DFT results

Task: estimate the r2SCAN with a full core hole result for an O atom (of a hydroxyl; neighbours In at 2.17 Å (which has 5 O), In at 2.34 Å (6 O), In at 2.59 Å (7 O); H at 0.980 Å; 0.98 Å from the defect) at interstitial H (charge +1; as a hydroxyl; nearest metals In at 2.7 Å, In at 2.7 Å, In at 2.9 Å, Ga at 2.9 Å and In at 3.0 Å) in amorphous In-Ga-O with In:Ga = 1:1 (broadened by 1 eV, energy scale aligned to the experimental peak of ZnO) (remark: not checked against measurements; a learned potential made the glass).
Answer: cross section at the 1st of 3 maxima in the O K-edge NEXAFS spectrum 0.70 Mb, O K-edge absorption cross section at the 2nd of 3 peaks 1.35 Mb and O K-edge XANES intensity at the top of peak 3 of 3 (as a cross section) 1.18 Mb

Q: What does ωB97M-V/SMD//B3LYP-D4 give for neutral aqueous hydrolysis of Si(OH)3–NHBH2 (a cluster mimicking SiBN) at the Si–N bond (alternative direct route with no adduct rather than the lowest route found, in neat water with 3 additional explicit waters) (remark: this method missed its lab check; ωB97M-V's Si-N barriers are far below those from measured etch rates)?
A: The largest free energy barrier at 25 °C measured from the reactants or any preceding minimum is 113.8 kJ mol⁻¹.

Q: What does r2SCAN give for an In atom (bonded to 6 O; 3.63 Å from the defect) at interstitial H (charge +1; as a hydroxyl; nearest metals Zn at 2.3 Å, In at 2.5 Å, In at 2.6 Å, Ga at 2.8 Å and Zn at 3.0 Å) in amorphous InGaZnO4 (remark: such values missed their lab check, which had only other elements; a learned potential made the glass)?
A: The QCC C_Q for In-115 is 115 MHz and the η_Q is 0.81.

Task: estimate the harmonic transition-state theory on rev-vdW-DF2 result for the reaction Ru(CH2CHCHCH2)(PhEt)* + O* → Ru(cyclo[C(CH2CH2)CHCHCHCHCH])(CH2CHCHCH2)* + OH* on Ru(10-15) (PhEt: ethylbenzene) (remark: this method missed its lab check on barriers; a bond is so stretched that an adsorbate may be little more than its pieces; only an estimate, as no saddle converged; further bonds break past the saddle).
Answer: log10 of the reverse reaction rate per site in s⁻¹ at unit coverages and 300 °C -10.5

Task: estimate the rev-vdW-DF2//r2SCAN+rVV10 result for the reaction [C2H3O2]* + HfCl4 → Cl* + [C2H3O2]HfCl3* at a full inhibitor layer of acetic acid (bound by AcOH + OH* → C2H3O2* + H2O; 5.6 per nm²), less one molecule per cell, on Cu2O(100) with bridging OH at an areal density of 5.6/nm², standing in for copper's native oxide (lateral cell area: 1.43 nm²) (remark: not checked against measurements).
Answer: ΔE, separated reactants → adsorbed products -0.89 eV

Q: What does PBEsol give for adsorbed Cu cluster of size n = 5 on Al(111) (unreacted on the surface) (remark: the same calculation in r2SCAN+rVV10 missed its lab check)?
A: The energy of the heaped or upright form less the flat-lying form is 0.89 eV.

Task: estimate the scalar-relativistic r2SCAN result for a pair of neutral As and W atoms in vacuum (best candidate found for the electronic ground state).
Answer: E(HOMO) at a distance of 0.35 Å -2.23 eV, E(HOMO) at a distance of 0.4 Å -2.04 eV, E(HOMO) at a distance of 0.45 Å -1.99 eV, E(HOMO) at a distance of 0.5 Å -2.55 eV, E(HOMO) at a distance of 0.6 Å -4.30 eV and E(HOMO) at a distance of 0.7 Å -4.19 eV

Task: estimate the PBEsol on HSE06 geometries result for a manganese-on-hafnium substitution in monoclinic HfO2 in P2_1/c (charge -2, spin 5/2, about C1 symmetry, nucleus: O with 3 Hf at 2.08 to 2.20 Å and 1 Mn at 2.34 Å, 2.34 Å from the atom with the most spin).
Answer: isotropic hyperfine interaction with the oxygen-17 nucleus -6.11 MHz, b(¹⁷O) in A∥ = a + 2b -1.23 MHz, oxygen-17 quadrupole coupling constant (QCC) 0.41 MHz and site spin magnetisation (Voronoi-cell integration) 0.047 electrons